First-principles data

crystal; space group; system; theory; ionization energy [eV]
AlCuS2; Pna21; (010) surface plane; r²SCAN; 5.7
Ga3OCl5; P-1; (010) surface plane; r2SCAN+rVV10; 7.3
Pt2MgBaO6; P63/mcm; (0001) surface plane; r²SCAN; 2.2
BeRbPO4; Pna21; (100) surface plane; r²SCAN; 5.7
CaGeO3 perovskite; Pnma; (120) surface; r²SCAN; 6.8
Ga2GeSe; I-42d; (110) surface; r2SCAN+rVV10; 5.1
PbO; P4/nmm; (001) surface plane; r²SCAN; 4.4
RbPbNb3MoO12; R3m; (11-20) surface; r²SCAN; 6.9
Cs6Cr7Te10; Amm2; (010) surface; r²SCAN; 3.0
SrLi2GeS4; I-42m; (100) surface plane; r²SCAN; 6.7
Be13Cu2Te14; P3m1; (11-20) surface plane; r2SCAN+rVV10; 4.9